{"compound": "α-quartz SiO2(0001) with 9.7 geminal silanols per nm², after replacing 6.3 OH per nm² by Cl", "system": "reaction OH(surface) + 1/2 Cl2(g) → Cl(surface) + 1/2 O2(g) + 1/2 H2(g), 1.44 nm² cell", "method": "HSE06//r2SCAN+rVV10", "remark": "not checked against measurements", "integral reaction energy at this coverage, averaged from zero coverage [eV]": 2.12}
{"compound": "low-density a-InGaZnO4 model with ρ = 5.53 g·cm⁻³", "system": "O atom (bonded to 2 Ga and 1 Zn; 3.76 Å from the defect) at an O vacancy (charge 0; the missing O was bonded to 1 Ga and 3 Zn; nearest metals Zn at 1.7 Å, Ga at 1.8 Å, Zn at 2.2 Å, Zn at 3.3 Å and Zn at 3.5 Å)", "method": "r²SCAN", "remark": "such values missed their lab check; a learned potential made the glass", "C_Q(¹⁷O) [MHz]": 5.60, "electric field gradient asymmetry parameter": 0.31}
{"compound": "W in place of one Ir atom 0.8 Å below the Si-terminated IrSi(011) surface", "system": "axes b < a < c", "method": "RPBE on rescaled rev-vdW-DF2 geometries", "remark": "the same calculation in rev-vdW-DF2 missed its lab check on pure metals", "W_Ir defect formation energy with chemical potentials from solid W and solid Ir [eV]": 1.98, "energy change on moving the impurity to this site from an equivalent site 3.5 Å below the surface [eV]": 0.30}
{"compound": "zincblende CSi", "system": "W-on-Si substitution, charge +2, no free-carrier scattering, 1e20 defects/cm³, 300 K, relaxation-time approximation", "method": "r2SCAN + T-matrix and Boltzmann transport", "remark": "this method missed its lab check on dopants that give free carriers; the defect's scattering is probably a little low", "phonon frequency f_50 at 50% of the accumulated κph [THz]": 2.7, "MFP below which phonons contribute 50% of the lattice thermal conductivity [nm]": 280}
{"compound": "AlN(0001) surface terminated by NH2 on three quarters of the top Al and by NH3 on the remaining quarter", "system": "ethanol adsorbed, 1.00 nm² cell", "method": "r2SCAN+rVV10", "remark": "the polar slab has an unscreened field", "closest H···N contact, H of the molecule to N of the surface [Å]": 1.91, "Q_Bader(adsorbate) [e]": -0.05}
{"compound": "gas-phase reaction Mg(SiH3)Cl → MgCl + SiH3", "method": "a collision-limit estimate on ωB97M(2)//PBE0-D3(BJ)", "remark": "not checked against measurements", "log10 of the upper-bound first-order rate constant (s⁻¹) in the high-pressure limit at 200 °C": -8.9, "log10 of the upper-bound first-order rate constant (s⁻¹) in the high-pressure limit at 300 °C": -4.3, "log10 of the upper-bound first-order rate constant (s⁻¹) in the high-pressure limit at 400 °C": -1.1}
{"compound": "reaction of [WO2F(OH)2(H2O)]⁻ with HF in water to give [WO2F2(OH)(H2O)]⁻ and H2O", "method": "ωB97M-V/SMD//B3LYP-D4 with 12 explicit outer waters plus a DLPNO-CCSD(T) correction found without them", "remark": "not checked against measurements, and ωB97M-V/SMD's mean absolute error on binding constants is 1.8 log units", "base-10 logarithm of the equilibrium constant at 25 °C": 3.2}
{"compound": "H segregants at the asymmetric 52.2° Σ75 (3 -4 0)/(2 -11 10) grain boundary in fcc Cu", "system": "lowest arrangement found, 4.17 solute atoms per nm²", "method": "r²SCAN", "remark": "not checked against measurements; the solute changed the boundary's structure; may depend on the cell's size", "segregation energy from its most stable site in bulk Cu, mean per solute atom (negative if bound) [eV]": -0.30}
{"compound": "the gas-phase dissociation ZnMe(SiCl3)⁻ → Zn(SiCl3)⁻ + CH3", "method": "ωB97M-V//ωB97X-D3(BJ)", "remark": "not checked against measurements", "E_diss at 0 K [eV]": 1.28}
{"compound": "interstitial H at the coincidence interface of Pnma NiSi(010) with two sheets of graphene", "system": "one solute atom per 1.13 nm², matched at 4:21 surface cells, rotated by 12.6°, graphene strained by 2.4% and 1%", "method": "r2SCAN+rVV10", "remark": "the same calculation in r2SCAN missed its lab check; an idealized interface, with no sites tried inside the graphene", "W_sep(with solute) − W_sep(clean) per solute atom (Rice-Wang, solute on the graphene fracture surface) [eV]": 1.94, "change in the work of separation per area (solute on the graphene fracture surface) [J/m²]": 0.27}
{"compound": "GaN", "system": "pair made of an O-on-N substitution and a N vacancy, charge 0, atom: Ga with 2 N at 2.00 Å, 1 O at 2.20 Å and 1 Ga at 2.65 Å, 1.7 Å from the defect", "method": "r2SCAN ΔSCF", "remark": "such values missed their lab check, which had only other elements", "ΔBE(Ga 2p) vs. defect-free bulk [eV]": -0.12, "Ga 2p initial-state CLS vs. defect-free bulk [eV]": 0.32, "core-hole screening component of the gallium 2p XPS chemical shift vs. the defect-free crystal [eV]": -0.44}
{"compound": "AlMe2(OiPr) adsorbed on bare cubic TaN(100), distorted", "system": "coverage 0.65 per nm², intact", "method": "r2SCAN+rVV10", "remark": "this method missed its lab check; the thin slab distorts; counts from the monomer, though the vapour can be largely dimers; the surface is metastable, as it has a lower form", "adsorption energy, negative when adsorption is favourable [eV]": -3.40}
{"compound": "gaseous Ge(OH)(dmamp)", "system": "name: (1-dimethylamino-2-methyl-2-propoxo)(hydroxo)germanium", "method": "ωB97M-V//ωB97X-D3(BJ)", "remark": "not checked against measurements; the ion is at best metastable", "anion vertical detachment energy (after anion rearrangement) [eV]": 0.54}
{"compound": "the aqueous cleavage of the Si-N bond of Si(NHSiH3)(NH2)2-NH2 (a cluster model of silicon nitride) by OH⁻", "system": "3 further explicit waters, etchant at 1 mol/L, associative path", "method": "PBE0-D3(BJ)/SMD//B3LYP-D4", "remark": "this method missed its lab check; in ωB97M-V/SMD it lies below a neighboring minimum, so is no barrier from that side", "TS3 free energy vs. free reactants (Si-N bond rupture, 25 °C) [kJ mol⁻¹]": 23.7}
{"compound": "freestanding ZrO2 membrane with (011) faces and 8 cation layers, derived from the polar oIII polymorph (Pca2_1)", "system": "polar axis c, with 1 × (O replaced by 2 F) on each face per 38 Å² cell, faces named by its polarization as cut", "method": "r2SCAN on r2SCAN+rVV10 geometries", "remark": "not checked against measurements; the film left that phase as it relaxed, and what it became depends on the search", "area-normalized excess energy ΔE/2A (average of both faces, relative to the crystal and free HF and H2O at 0 K) [J m⁻²]": 0.383, "formation energy relative to bulk monoclinic P21/c and gas-phase HF and H2O at 0 K [meV per cation]": 163.0, "vacuum-level shift on going from the negatively to the positively polarised face [eV]": -0.11}
{"compound": "bare Ru(0001) versus methylated amorphous SiO2 (a model of SiOCH), with 2.8 Si-CH3 and 1.4 OH per nm²", "system": "initial uptake of tricarbonyl(2,3-dimethylbutadiene)ruthenium after the inhibitor aniline (100 Pa; a full layer wherever it stays), precursor at 10 Pa", "method": "transition-state theory on rev-vdW-DF2//r2SCAN+rVV10 (no better than guessing on published processes)", "remark": "this method missed its lab check on sticking probabilities; first steps on ideal surfaces, not a film's selectivity; one patch of a glass that a learned potential made; the limits are for a further step that takes 1 s or no time; the slab may have a lower form; this approach missed its lab check on selectivity; uptake on Ru(0001) may be too high; uptake on SiOCH is rough", "lower limit of the common logarithm of the Ru(0001)-to-SiOCH uptake-rate ratio at 250 °C": 12.6, "lower limit of the common logarithm of the Ru(0001)-to-SiOCH uptake-rate ratio at 350 °C": 11.6, "upper end of the range of log10(rate on Ru(0001) / rate on SiOCH) for uptake at 250 °C": 15.0, "upper end of the range of log10(rate on Ru(0001) / rate on SiOCH) for uptake at 350 °C": 14.0}
{"compound": "CH3N(a) → CH3(a) + N(a) on Al3Sc(111)-Al/Sc", "method": "rev-vdW-DF2", "remark": "this method missed its lab check", "ETS − EIS, with the adsorbed reactant as initial state [eV]": 1.92}
{"compound": "acid hydrolysis of the B–F bond in [B(OH)F2–F]⁻ by H3O⁺ in aqueous solution", "system": "3 further explicit waters, etchant at 1 mol/L, dissociative path", "method": "PBE0-D3(BJ)/SMD//B3LYP-D4", "remark": "this method missed its lab check; rough, as its top isn't a saddle", "Gibbs free energy of activation ΔG‡ at 25 °C for the greatest climb from the reactants or any previously reached minimum [kJ mol⁻¹]": 70.2, "log10 of the Eyring rate constant per bond (s⁻¹) at 25 °C and 1 M etchant": 0.5}
{"compound": "[WO2(H3SiO4)(OH)(H2O)2](aq)", "system": "distorted octahedral, singlet, ligand bound by 1 O, protonated at O ×3; ligand, in any protonation state: silicate", "method": "B3LYP-D4/C-PCM with no outer waters", "W-O(ligand) coordination bond length [Å]": 1.948, "shortest bond length from W to oxo [Å]": 1.732, "longest bond length from W to oxo [Å]": 1.738, "W–OH bond length [Å]": 1.933, "length of the shortest W–OH₂ bond [Å]": 2.311, "maximum W–O distance to coordinated water [Å]": 2.404}
{"compound": "amorphous In-Ga oxide (In:Ga = 1:1)", "system": "O atom (bonded to 2 In and 1 Ga; to 2 In and 2 Ga without the defect; 1.82 Å from the defect) at an O vacancy holding one H (charge +1; as H on metal; the missing O was bonded to 2 In and 2 Ga; nearest metals In at 2.2 Å, Ga at 2.4 Å, Ga at 2.4 Å, In at 2.8 Å and Ga at 3.4 Å)", "method": "r²SCAN", "remark": "such values missed their lab check; a learned potential made the glass", "C_Q(¹⁷O) [MHz]": 5.60, "electric field gradient asymmetry parameter": 0.50}
{"compound": "hexagonal Sb3SeZr5", "space_group": "P63/mcm", "system": "r2SCAN structure", "method": "HSE06 + Boltzmann transport with a constant relaxation time", "remark": "the same calculation in r2SCAN missed its lab check on Hall coefficients for a constant mean free path", "ordinary Hall effect (OHE) coefficient in a weak a-axis magnetic field at 295 K (negative for electrons) [×10⁻¹⁰ m³/C]": -1.24, "ordinary Hall resistivity per unit field ρH/B at 295 K for weak B along c (negative for electron-like conduction) [×10⁻¹⁰ m³/C]": 12.0, "direction-averaged ordinary low-field Hall coefficient RH at 295 K (negative for electrons) [×10⁻¹⁰ m³/C]": 3.16}
{"compound": "pristine (001) facet of m-HfO2", "system": "surface Hf atom (bonded to 5 O, and to S of the adsorbate; 0.8 Å below the adsorbate-free surface's top heavy atom) beside reacted EtSH (split into C2H5S (on Hf) and H (on O)), coverage 0.95 per nm²", "method": "r2SCAN ΔSCF on r2SCAN+rVV10 geometries", "remark": "its lab check passed, but had no case like this; the surface is metastable, as it has a lower form; its calibration, in a metal, may not carry over; other products may be lower; less sure for a transition metal in a compound", "Hf 4f7/2 BE (vs. E_vac of the adsorbate-free surface, one-point calibration to experiment) [eV]": 21.93}
{"compound": "H-terminated Ge(100)-(2×1) (one H per dimer atom)", "system": "etch step (*Ge)2(*GeH)GeH + CF3(g) → (*Ge)2(*GeH)Ge• + CHF3(g) (CF3• taking H), 1.28 nm² cell", "method": "HSE06-D3(BJ)//r2SCAN+rVV10", "remark": "this method missed its lab check on barriers; no saddle was found; semilocal DFT tends to lower or remove radicals' barriers", "overall activation energy (maximum energy rise from any state to any later state, desorption included) [eV]": 0.18}
{"compound": "(001)-oriented freestanding β-Ga2O3 (C2/m) film 3 cation layers thick", "system": "indexed on a 12.2 × 3.0 × 5.8 Å cell, bare", "method": "r2SCAN+rVV10", "remark": "not checked against measurements; it may have no barrier to the lower form; only metastable", "layer-averaged cation Bader charge (cation layer 1, numbered from the side with the higher vacuum level) [e]": 1.90, "layer-averaged cation Bader charge (cation layer 2, numbered from the side with the higher vacuum level) [e]": 1.94, "layer-averaged cation Bader charge (cation layer 3, numbered from the side with the higher vacuum level) [e]": 1.89}